Simulation summary

When Mg₃Cu₂Pb in P4/mmm is calculated with r2SCAN+SOC, the cell volume per atom is 18.7 Å³ per atom.